Simulation summary

formula & space group & case & theory & remark & maximum local spin moment [μ_B] \\
\hline
VSn3S3Se5 & Pm & sheet, 2 layers & HSE06+D3(BJ) & doubtful: the cells may be in different spin or electronic states, so their differences needn't come from the stated change & 1.209 \\
orthorhombic CuO$_{3}$Si & Pmma & - & rev-vdW-DF2 & not the ground state & 0.634 \\
cubic rubidium potassium manganese fluoride RbKMnF$_{6}$ & F$\bar{4}$3m & - & r²SCAN & - & 2.573 \\
Ti2Cu3Si & P63/mmc & (10-10) surface, 4.2 Å film & PBEsol & doubtful: the result may have an error that comes from the set-up or the analysis & 0.937 \\